HSE predicts that YGaCl4 (C2/c) has a calculated E_g (direct) of 4.57 eV and a calculated band-gap energy (incl. SOC) of 4.37 eV.

HSE predicts that CH5B9Br5Cs (P4/nmm) has a calculated E_g (direct) of 4.64 eV and a calculated band-gap energy (incl. SOC) of 4.50 eV.

HSE gives KZnP3O9 (R3) a calculated E_g (direct) of 7.23 eV and a calculated band-gap energy (incl. SOC) of 7.10 eV.

HSE gives Cr2Ti2O7 (C2/m) a calculated E_g (direct) of 4.06 eV.

HSE predicts that LaMgAl11O19 (P63mc) has a calculated E_g (direct) of 6.87 eV and a calculated band-gap energy (incl. SOC) of 6.82 eV.

HSE gives TiTaSbO6 (P-31c) a calculated E_g (direct) of 2.23 eV, a calculated band-gap energy (incl. SOC) of 1.87 eV and a calculated minimum direct band gap with spin-orbit coupling of 2.16 eV.

r2SCAN+rVV10 predicts that C20H8F10O4 (P-1) has a calculated E_g (direct) of 2.69 eV.

HSE predicts that LiCu(SO4)(OH) (P21/m) has a calculated E_g (direct) of 4.29 eV.